Simulation summary

compound	symmetry	system	method	remark	result
monoclinic Hf2TiGeO8	P2	neutral germanium antisite on the hafnium site (site 2 of 2), pure-element reservoirs, 36-atom supercell	GGA-PBEsol	doubtful: two programs disagree under PBEsol	defect formation energy 5.76 eV
ScBr3	R-3	sheet, 4 layers	r2SCAN+D3(BJ)	-	ionization potential 7.56 eV
Sr2Ni3	Cmce	(110) surface, 6.7 Å film	DFT-LDA	-	density of states within about 0.4 eV of the Fermi level 1.030 states/eV per atom
monoclinic Mg2Pb5S7	C2/m	antimony substitutional on sulfur (site 1 of 4), 1 out of 21	r²SCAN	doubtful: the moment doesn't fit the electron count, so bands are partly filled on this k-mesh	net spin moment of the cell 0.556 μB; largest spin moment on one atom 0.153 μB